SnGeO4 (space group Cm) was studied in DD-r2SCANH, where its calculated direct band gap equals 4.275 eV. GaBPAs (space group R3m) ((0001) in-plane biaxial strain of +2.4%) was studied in DD-RSH-CAM, where its calculated direct band gap equals 1.563 eV. Within GGA-PBEsol, InGaSSe (space group Pmn2_1) ((001) in-plane biaxial strain of -2%) (remark: doubtful: it relaxed to a cell whose proportions differ from the given one's by over 8%) is found to have a volume per atom of 21.9 Å3/atom. Within r²SCAN, TlIrS2 (space group P6_3/mmc) is found to have an E_f of -0.47 eV/atom.